Simulation summary

With PBE, we obtain for Ba1 Mg1 O4 Si1 in P6_3 a volume of 15.5 Å³/atom.
Calculations on Br2 Ca1 Cs2 I2 in I4/mmm with HSEsol yield a volume of 43.2 Å³/atom.
Calculations on Fe3 La3 Mn2 O12 in R3 with r²SCAN yield a volume of 11.5 Å³/atom.
With r²SCAN, we obtain for Ag2 I6 Te1 in C2 a volume of 41.0 Å³/atom.
With PBE, we obtain for Li2PtS3 in C2/m a volume of 16.8 Å³/atom.
With r²SCAN, we obtain for La1 O6 Ra2 Ta1 in C2/m a volume of 16.8 Å³/atom.
Calculations on Ca2 Cu1 Fe1 N2 in P4_2/mcm with HSE06 yield a volume of 15.7 Å³/atom.
Calculations on CeAl3C3 in P63/mmc with r²SCAN yield a volume of 12.8 Å³/atom.